Simulation summary

With r2SCAN+rVV10//rev-vdW-DF2, we obtain for (CH3)2NNH2/Ru(0001) with 1.3 preadsorbed C6H5C2H5 per nm² (1.59 nm² cell, PhEt: ethylbenzene) (remark: the same calculation in rev-vdW-DF2 missed its lab check on clean surfaces; the clean surface's cell may differ in width) an adsorption energy difference from the bare surface (positive if weaker) of 0.42 eV.
Calculations on H2O adsorbed on Mo(321) precovered with 10.8 F per nm² (1.11 nm² cell) with RPBE//rev-vdW-DF2 (remark: the same calculation in rev-vdW-DF2 missed its lab check on clean surfaces; it binds differently on the clean surface) yield an adsorption energy difference from the bare surface (positive if weaker) of 0.50 eV.